Simulation summary

crystal & space group & system & theory & remark & result \\
\hline
Mg$_2$AlSbN$_4$ & #31 & +1.5% [001] uniaxial strain, lateral dimensions fixed & GGA-PBEsol & - & directional harmonic mean hole mass ⟨1/m$_h$*⟩⁻¹ 1.372 mₑ; E$_{strain}$ 2.003 meV/atom; longitudinal stress in uniaxial tension (+) or compression (−) 3.553 GPa \\
Mg$_2$BeCd$_3$Te$_6$ & #156 & (0001) in-plane biaxial strain of -1.5% & GGA-PBEsol & - & directional harmonic mean hole mass ⟨1/m$_h$*⟩⁻¹ 0.272 mₑ; E$_{strain}$ 3.306 meV/atom; mean biaxial stress (tension positive) -1.055 GPa \\
Ga4TeSeS2 & - & atomically thin sheet, uniaxial strain of -0.75% parallel to the shortest primitive vector & MS2 & - & directional harmonic mean hole mass ⟨1/m$_h$*⟩⁻¹ 0.218 mₑ \\
CaMnF$_6$ & #149 & - & SCAN & doubtful & directional harmonic mean hole mass ⟨1/m$_h$*⟩⁻¹ 4.386 mₑ \\
Lu$_2$S$_3$ & #166 & - & r2SCAN+D3(BJ) & - & directional harmonic mean hole mass ⟨1/m$_h$*⟩⁻¹ 0.781 mₑ; median of the energy distribution of optical transitions 6.167 eV \\
C$_{10}$H$_{14}$O$_4$Pt & #2 & (001) in-plane biaxial strain of +0.5% & rVV10 & doubtful & directional harmonic mean hole mass ⟨1/m$_h$*⟩⁻¹ 2.484 mₑ \\
C$_2$ZnN$_2$Se$_2$ & #14 & - & r2SCAN+D3(BJ)-ATM & - & directional harmonic mean hole mass ⟨1/m$_h$*⟩⁻¹ 1.724 mₑ \\
CsZnInCl$_6$ & #149 & - & r²SCAN & doubtful & directional harmonic mean hole mass ⟨1/m$_h$*⟩⁻¹ 2.918 mₑ \\
ScAlPAs & Cm & - & r²SCAN & - & directional harmonic mean hole mass ⟨1/m$_h$*⟩⁻¹ 0.500 mₑ; median of the energy distribution of optical transitions 3.128 eV \\
Pb$_2$La$_2$ZnW$_2$O$_{12}$ & #148 & - & GGA-PBEsol & - & directional harmonic mean hole mass ⟨1/m$_h$*⟩⁻¹ 1.269 mₑ \\
GaAl$_2$P$_2$As & #156 & - & TPSS & - & directional harmonic mean hole mass ⟨1/m$_h$*⟩⁻¹ 0.253 mₑ \\
LaAuO2 & Pnnm & +1.5% biaxial strain in the (010) plane, other dimensions held & optB88-vdW & doubtful & directional harmonic mean hole mass ⟨1/m$_h$*⟩⁻¹ 1.064 mₑ \\
SrPbH2O2ClBr & P3m1 & - & GGA-PBEsol & - & directional harmonic mean hole mass ⟨1/m$_h$*⟩⁻¹ 1.812 mₑ \\
Cs$_2$TaOCl$_5$ & #107 & - & GGA-PBEsol & - & directional harmonic mean hole mass ⟨1/m$_h$*⟩⁻¹ 1.792 mₑ \\
CsRbCaFeH6 & P3m1 & - & HSE & doubtful & directional harmonic mean hole mass ⟨1/m$_h$*⟩⁻¹ 8.896 mₑ \\
TiPdPb & #216 & - & LDA & - & directional harmonic mean hole mass ⟨1/m$_h$*⟩⁻¹ 0.836 mₑ; Hill-averaged shear modulus G$_H$ 44.29 GPa; aggregate Young's modulus Y (VRH) 119.6 GPa; c$_{11}$ 180.7 GPa; c$_{12}$ 109.0 GPa \\
Ca$_4$Cd$_2$As$_2$BiSb & #8 & - & r²SCAN & - & directional harmonic mean hole mass ⟨1/m$_h$*⟩⁻¹ 0.369 mₑ \\
C$_{10}$H$_{10}$Cl$_2$HgN$_6$O$_2$ & #2 & - & rVV10 & doubtful & directional harmonic mean hole mass ⟨1/m$_h$*⟩⁻¹ 1.734 mₑ \\
RbKMg$_2$BiSb & #39 & - & r²SCAN & doubtful & directional harmonic mean hole mass ⟨1/m$_h$*⟩⁻¹ 0.489 mₑ \\
MgZn$_5$S$_6$ & #21 & -3% uniaxial strain parallel to [001] & AM05 & - & directional harmonic mean hole mass ⟨1/m$_h$*⟩⁻¹ 0.435 mₑ \\
Zn$_4$SSe$_2$Te & #115 & - & TASK & - & directional harmonic mean hole mass ⟨1/m$_h$*⟩⁻¹ 0.366 mₑ \\
NaBaHgBi & #216 & - & HSE & doubtful & directional harmonic mean hole mass ⟨1/m$_h$*⟩⁻¹ 0.217 mₑ \\
MgCd$_5$Te$_6$ & #21 & - & GGA-PBEsol & - & directional harmonic mean hole mass ⟨1/m$_h$*⟩⁻¹ 0.188 mₑ \\
CuZn2AlTe4 & Ama2 & - & r²SCAN & - & directional harmonic mean hole mass ⟨1/m$_h$*⟩⁻¹ 0.270 mₑ; ΔE relative to the I$\bar{4}$2m configuration 13.91 meV/atom \\
PbCd$_2$Se$_3$ & #11 & - & LDA & doubtful: the gap is so narrow that the bands may be inverted & directional harmonic mean hole mass ⟨1/m$_h$*⟩⁻¹ 0.401 mₑ \\
BaSrSTe & #160 & - & GGA-PBEsol & - & directional harmonic mean hole mass ⟨1/m$_h$*⟩⁻¹ 0.443 mₑ; Hill-averaged shear modulus G$_H$ 23.47 GPa; aggregate Young's modulus Y (VRH) 58.97 GPa; c$_{11}$ 68.25 GPa; c$_{12}$ 22.67 GPa \\
C$_3$H$_{12}$GaN & #160 & - & r2SCAN+D3(BJ) & doubtful & directional harmonic mean hole mass ⟨1/m$_h$*⟩⁻¹ 2.053 mₑ \\
CBr$_4$N$_2$S$_3$ & #33 & at a pressure of 2 GPa & LDA & - & directional harmonic mean hole mass ⟨1/m$_h$*⟩⁻¹ 2.292 mₑ \\
Ba$_2$AlNbO$_6$ & #225 & +2% biaxial (111) strain at constant perpendicular cell length & mBEEF & doubtful: the result may have an error that comes from the set-up or the analysis & directional harmonic mean hole mass ⟨1/m$_h$*⟩⁻¹ 1.386 mₑ \\
C18H10Cl2O2Se2 & P-1 & - & LDA & - & directional harmonic mean hole mass ⟨1/m$_h$*⟩⁻¹ 5.601 mₑ \\
SnBr$_2$I$_2$ & #15 & - & rev-vdW-DF2 & doubtful & directional harmonic mean hole mass ⟨1/m$_h$*⟩⁻¹ 2.011 mₑ \\
Ca2TeF2 & P-3m1 & -0.5% biaxial strain in the (11-20) plane & r2SCAN+SOC & doubtful & directional harmonic mean hole mass ⟨1/m$_h$*⟩⁻¹ 0.588 mₑ \\